formula, space group, case, theory, remark, relative energy E_rel (FM-initialized state taken as zero) [meV per Ni atom]
In3NiSc4, P4/mmm, no spin, SCAN, doubtful: it includes the strain energy of another functional's geometry, 76.14
NiSn2F6, P-3, spins alternating (10-10) planes, B3LYP, doubtful: it includes the strain energy of another functional's geometry, 4.22
GaNiF6, R-3, no spin, OFR2, doubtful: it includes the strain energy of another functional's geometry, 328.8
hexagonal NiCsF3, -, spins alternating (0001) planes, PBEsol+U, doubtful: it includes the strain energy of another functional's geometry, 6.01
PtNiLa2O6, P2_1/c, no spin, DFT-r2SCAN, -, 1137
Zn3Ni7, C2/m, spins alternating (010) planes, optB86b-vdW, doubtful: it includes the strain energy of another functional's geometry, 3.33
Ni3Au4, I4/mmm, spins alternating (100) planes, DFT-r2SCAN, doubtful: it includes the strain energy of another functional's geometry, 37.98
Ni8N, Fm-3m, spins alternating (111) planes, DFT-r2SCAN, doubtful: it includes the strain energy of another functional's geometry, 14.45
MgNiSn2O6, R3, no spin, DFT (LDA), doubtful: it includes the strain energy of another functional's geometry, 745.1
Ni4PdPt2, R3m, no spin, HSEsol, doubtful: it includes the strain energy of another functional's geometry, 620.0
NiPd2, I4/mmm, no spin, RPA@PBEsol, doubtful: it includes the strain energy of another functional's geometry, 185.1
L12 PtNi3, Pm-3m, spins alternating (111) planes, BLYP+SOC, doubtful: it includes the strain energy of another functional's geometry, 33.39